## unsaturated Ge bond with Ge_2Si back-bonds near the SiO2/Si0.25Ge0.75(001) interface, Si0.25Ge0.75 being strain-free, 0.5 Å into the Si0.25Ge0.75 from interface 2, total charge +1, reaction: Ge-H + H on an anion → bare Ge + H2
HISS results
remark: one path at one site in one model; the same calculation in HSE06 missed its lab check
relative IS energy (reference: neutral dangling bond alone + H2 gas + hole at E_v of Si0.25Ge0.75): -0.05 eV
E_TS relative to isolated DB⁰ + H2(g) + h⁺ at the Si0.25Ge0.75 VBM: 0.48 eV
final-state energy relative to the isolated neutral dangling bond, gas-phase H2 and a hole at the Si0.25Ge0.75 VBM: 0.25 eV